| Formula | Symmetry | System | experiment | Functional | Remark | Conduction-band effective mass [m0] |
|---|---|---|---|---|---|---|
| wurtzite-derived BeSiN$_2$ | - | - | - | TASK | - | 0.46 |
| C$_3$H$_9$ClGe | P2$_1$/m | at 4 gigapascals | - | rVV10 | - | 1.12 |
| InAl5P6 | C222 | -1.5% biaxial strain in the (001) plane | - | DFT (PBEsol) | - | 0.34 |
| SrPbH$_2$O$_2$ClBr | P3m1 | -0.8% [11-20] uniaxial strain | - | r2SCAN meta-GGA | - | 0.51 |
| In$_2$Al$_5$P$_5$As$_2$ | R3m | - | - | r2SCAN meta-GGA | - | 0.36 |
| MgGa$_2$SiO$_6$ | R3 | - | - | rSCAN | - | 0.34 |
| cinnabar-type HgSe | P3$_2$21 | - | HgSe (F-43m): electron mass 0.03 m_e (density-of-states) | r2SCAN+D3(BJ) | - | 0.60 |
| Co$_4$P$_4$Se$_3$S | R3 | same cell size and shape as Rh$_4$P$_4$Se$_3$S | - | DFT (PBEsol) | - | 0.69 |
| ordered GaTe$_{0.5}$Se$_{0.5}$ | P-3m1 | - | - | r2SCAN meta-GGA | doubtful | 0.14 |
| Mg$_3$CdZn$_2$Se$_6$ | Cm | - | - | DFT (PBEsol) | - | 0.14 |
| trirutile LiNbWO$_6$ | - | - | - | DFT (PBEsol) | doubtful | 0.83 |
| LiNbO3-type MgTiO3 | R3c | +1.5% uniaxial strain along [1-100] | - | HSE06 hybrid DFT | doubtful | 1.70 |
| Rb$_2$I$_3$BrF$_2$ | I4mm | - | - | r2SCAN+D3(BJ) | - | 0.40 |
| C6H9N5Pd | P-1 | at 8 GPa | - | HSE06+D3(BJ) | doubtful | 3.36 |
| CaSi4O4 | I41/amd | - | - | DFT-LDA | - | 1.11 |
| ordered Cd$_{0.6}$Hg$_{0.4}$S | Imm2 | - | - | DFT (PBEsol) | doubtful: the gap is so narrow that the bands may be inverted | 0.04 |